Ba2Zr3O8 (#12), mobile electrons by r²SCAN + spin-orbit coupling -> (S²σ/τ)_max at T = 300 K 7.8 ×10¹⁰ W/(m K² s), (S²σ/τ)_max at T = 600 K 25 ×10¹⁰ W/(m K² s), (S²σ/τ)_max at T = 900 K 38 ×10¹⁰ W/(m K² s)
Dion–Jacobson phase CsSr2Nb3O10, mobile electrons by r²SCAN + spin-orbit coupling -> (S²σ/τ)_max at T = 300 K 3.8 ×10¹⁰ W/(m K² s), (S²σ/τ)_max at T = 600 K 7.4 ×10¹⁰ W/(m K² s), (S²σ/τ)_max at T = 900 K 11 ×10¹⁰ W/(m K² s)
Ba3CaPdO6 (R-3c), holes by HSE06 + spin-orbit coupling -> (S²σ/τ)_max at T = 300 K 5.8 ×10¹⁰ W/(m K² s), (S²σ/τ)_max at T = 600 K 9.8 ×10¹⁰ W/(m K² s), (S²σ/τ)_max at T = 900 K 12 ×10¹⁰ W/(m K² s)
Sr5CaAl2O8F2 (#42), p-type transport by HSE06 + spin-orbit coupling -> (S²σ/τ)_max at T = 300 K 17 ×10¹⁰ W/(m K² s), (S²σ/τ)_max at T = 600 K 29 ×10¹⁰ W/(m K² s), (S²σ/τ)_max at T = 900 K 34 ×10¹⁰ W/(m K² s)